With PBEsol, we obtain for As2 Ga1 In3 Sb2 [P-4m2, No. 115] a K0 of 50 GPa.

Calculations on Mo1 S2 Se2 Sn1 [P3m1, No. 156] with rev-vdW-DF2 yield a formation energy of -0.4 eV per atom.